Calculated properties

Task: estimate the PBEsol result for the (1 0 0) face of Sr4PbS5 (strontium lead sulfide) in No. 139 (6.3 Å thick film).
Answer: conduction band minimum below the vacuum level 3.64 eV

Q: What does HSE12s give for a sheet of W2SeTe3 in Pmc21 (2 layers) (remark: doubtful)?
A: The conduction band minimum below the vacuum level is 3.44 eV.

Task: estimate the PBEsol result for the (0 0 1) face of monoclinic cobalt metagermanate (9.9 Å thick film).
Answer: conduction band minimum below the vacuum level 5.33 eV

Q: What does LDA give for a sheet of Hf2Zr2SnS10 in C2/m (2 layers)?
A: The conduction band minimum below the vacuum level is 5.79 eV.

Q: What does revTPSS give for an ultrathin sheet of platinum disulfide?
A: The conduction band minimum below the vacuum level is 4.46 eV.

Q: What does HSE06+D3 give for a sheet of Hf2S3Se in P21/m (2 layers)?
A: The conduction band minimum below the vacuum level is 4.93 eV.

Task: estimate the r2SCAN+rVV10 result for a sheet of Sc2STe2 in Cm (2 layers) (remark: doubtful).
Answer: conduction band minimum below the vacuum level 4.99 eV

Q: What does PBEsol+D3(BJ) give for the (11-20) face of Cs4BeP2 (cesium beryllium phosphide) in No. 166 (14.9 Å thick film)?
A: The conduction band minimum below the vacuum level is 1.68 eV.